Computed values

Cr3ZrHf2N6 in P-62m
functional: HSE06 hybrid DFT
computed band gap Eg: 0.00 eV

C20H10I8O4 in P-1
functional: HSE06+D3(BJ)
remark: doubtful
effective mass of electrons: 2.36 m_e

Hf2Rh4NiPd in Cmmm
functional: PET-OMat-S (machine-learned potential)
Voigt–Reuss–Hill shear modulus: 90.87 GPa
Hill-averaged Young's modulus: 237.1 GPa
ν_VRH: 0.304
longitudinal wave velocity of the polycrystalline aggregate: 5.012 km s⁻¹
polycrystalline transverse sound velocity: 2.658 km s⁻¹
θD^el: 358.1 K

ZnPt2Co in P4mm
functional: r2SCAN meta-GGA
magnetic moment: 0.51 μB/atom

L10 iron platinum, at 8 GPa
functional: PBEsol+DMFT
largest paramagnetic-state d-shell local moment at long times: 2.415 μ_B
maximum instantaneous local moment of a d shell: 2.709 μ_B

Al3Ga2As4Sb in Imm2
functional: PET-OMat-S (machine-learned potential)
θD^el: 330.9 K

Ba5SSe4 in Immm
functional: r2SCAN meta-GGA
average volume per atom: 36.0 Å³/atom

Nb4Pd4Si3Ge in Pm, -3.6% uniaxial strain along [010]
functional: r2SCAN meta-GGA
electronic density of states near the Fermi level (within about 0.4 eV): 0.518 states/eV per atom
energy relative to the unstrained structure: 8.397 meV/atom
uniaxial normal stress (compression negative): -4.669 GPa